Computed values

Q: What does optB86b-vdW on r2SCAN geometries give for Ni dissolved in Mo₂N [I4₁/amd] (rich conditions defined by equilibrium with the elemental solids or by vacancy formation energies falling to zero, other intermetallic or compound phases disregarded) (remark: the same calculation in r2SCAN missed its lab check; the host's order may not be its lowest; the perfect host can distort, which makes this less sure; may not be converged with the cell's size; this route is in doubt)?
A: The equilibrium activation energy of diffusion by Mo vacancies, from its most stable site (Mo-rich) is 3.00 eV and the equilibrium activation energy of diffusion by Mo vacancies, from its most stable site (N-rich) is 2.75 eV.

Q: What does optB86b-vdW on r2SCAN geometries give for W dissolved in MoSi₂ [I4/mmm] (rich conditions defined by equilibrium with the elemental solids or by vacancy formation energies falling to zero, other intermetallic or compound phases disregarded) (remark: the same calculation in r2SCAN missed its lab check; may not be converged with the cell's size; this route is in doubt)?
A: The equilibrium activation energy of diffusion by Mo vacancies, from its most stable site (Mo-rich) is 9.90 eV and the equilibrium activation energy of diffusion by Mo vacancies, from its most stable site (Si-rich) is 8.53 eV.

Task: estimate the RPBE on r2SCAN geometries result for Al dissolved in MoN [Pnma] (rich conditions defined by equilibrium with the elemental solids or by vacancy formation energies falling to zero, other intermetallic or compound phases disregarded) (remark: the same calculation in r2SCAN missed its lab check; the perfect host can distort, which makes this less sure; this route is in doubt).
Answer: equilibrium activation energy of diffusion by Mo vacancies, from its most stable site (Mo-rich) 2.82 eV and equilibrium activation energy of diffusion by Mo vacancies, from its most stable site (N-rich) 2.38 eV